First-principles data

[r²SCAN+D3(BJ)] tetragonal ordered Mg0.2Zn0.8Se [I-4], neutral Se monovacancy (next to 1 Mg and 3 Zn), relative to the pure elements, supercell of 30 atoms: defect formation energy = 3.98 eV
[DFT-PBEsol] tetragonal La3Pd2Si2N3 [I4/mmm], (100)-oriented surface, t_film = 3.9 Å: E_vac − E_VBM = 1.99 eV
[DFT-HSE06] BaZnBiSb [I4/mmm], (100) surface, 4.5 Å film (remark: doubtful: it includes the strain energy of another functional's geometry): surface formation energy = 0.42 J/m²
[r²SCAN+SOC] hexagonal zirconium ruthenium silicide Zr6RuSi2 [P-62m]: computed VBM–CBM gap = 0.00 eV
[r²SCAN+D3(BJ)] Nb6RhAu [Pm-3], neutral Nb-on-Rh antisite, 32-atom cell, from the pure elements: defect formation energy = 0.96 eV
[PET-OMat-S (machine-learned potential)] tetragonal yttrium cobalt tin germanide YCo4Sn2Ge4 [I-42m]: single-crystal elastic constant C44 = 65.89 GPa, polycrystalline Poisson's ratio ν (Hill average) = 0.287, longitudinal sound speed in the polycrystalline material = 5.042 km s⁻¹, transverse elastic wave velocity in the polycrystal = 2.755 km s⁻¹, elastic Debye temperature θD = 358.0 K
[DFT (LDA)] D022 VPt3, (100)-oriented surface, t_film = 7.7 Å (remark: doubtful: it includes the strain energy of another functional's geometry): surface formation energy = 2.78 J/m²
[SG4] tetragonal Hf-Nb-In compound Hf5NbIn2 [I4/mmm], (100)-oriented surface, t_film = 10.8 Å: electronic density of states near the Fermi level (within about 0.2 eV) = 1.061 states/eV per atom
[optB88-vdW] orthorhombic Mg-Sc-Pt compound MgSc3Pt2 [Pmc2_1]: electronic density of states near the Fermi level (within about 0.4 eV) = 0.861 states/eV per atom
[SCAN] orthorhombic titanium niobium boride Ti2NbB4 [Immm], Ta dopant on a Nb site, 1 out of 5: electronic density of states near the Fermi level (within about 0.4 eV) = 0.290 states/eV per atom
[OFR2] triclinic BiIn3Sb2Te9 [P1], neutral Bi-on-In antisite (site 1 of 3), periodic cell with 30 atoms: computed HOMO-LUMO gap = 0.175 eV
[HSE12] chalcopyrite BeGeN2, (110)-oriented surface, t_film = 8.9 Å: electron affinity = 3.17 eV